DFT results

Formula & Space group & Case & Method & Remark & Net p spin on the atom (in its PAW sphere) [electrons] \\
\hline
monoclinic hafnium oxide & P2$_{1}$/c & In–Ti defect pair (In$_\text{Hf}$–Ti$_\text{Hf}$), charge 0, spin 1/2, about C1 symmetry, nucleus: O with 3 Hf at 2.14 to 2.22 Å and 1 Ti at 2.27 Å, 2.85 Å from the atom with the most spin & DFT-HSE06 & a lower, rearranged state exists & 0.015 \\
wurtzite gallium nitride & - & Mn–N defect pair (Mn$_\text{Ga}$–N$_\text{i}$), charge 0, spin 5/2, about C1 symmetry, nucleus: N with 1 N at 1.30 Å, 1 Ga at 1.85 Å and 1 Mn at 1.89 Å, part of the defect, 1.89 Å from the atom with the most spin & DFT-HSE06 & a state with opposed spins is lower; not HSE06's ground state & 0.333 \\
wurtzite aluminum nitride & P6$_{3}$mc & Li–Sc defect pair (Li$_\text{Al}$–Sc$_\text{Al}$), charge 0, spin 1, about Cs symmetry, nucleus: N with 2 Al at 1.83 Å, 1 Li at 1.96 Å and 1 Sc at 2.02 Å, 3.17 Å from the atom with the most spin & DFT-HSE06 & - & 0.125 \\
β-gallium oxide & C2/m & Cl–Fe defect pair (Cl$_\text{O}$–Fe$_\text{Ga}$), charge +1, spin 5/2, on the O site with 3 Ga at a mean 1.91 Å and the Ga site with 6 O at a mean 2.00 Å, about C1 symmetry, nucleus: O with 3 Ga at 1.88 to 2.04 Å and 1 Fe at 2.13 Å, 2.13 Å from the atom with the most spin & DFT-HSE06 & - & 0.058 \\
alpha-alumina & - & Ga–Mg defect pair (Ga$_\text{Al}$–Mg$_\text{Al}$), charge +2, spin 3/2, about C1 symmetry, nucleus: O with 3 Al at 1.90 to 2.00 Å, with the most spin & DFT-HSE06 & - & 0.659 \\
monoclinic ZrO2 & P21/c & Mg on Zr's site next to a vacancy of O, charge +1, spin 1/2, on the O site with 3 Zr at a mean 2.09 Å, about C1 symmetry, nucleus: O with 2 Zr at 2.01 to 2.12 Å and 1 Mg at 2.12 Å, 2.57 Å from the atom with the most spin & DFT-HSE06 & this charge is never the stable one & 0.064 \\